Calculated properties

r2SCAN+rVV10 predicts that Zn2InNbN4(11-1) surface [Pm, no. 6] has a surface energy of 1.36 J/m².

GGA-PBEsol predicts that ScWC(101) surface [Imma, no. 74] has a surface energy of 2.56 J/m².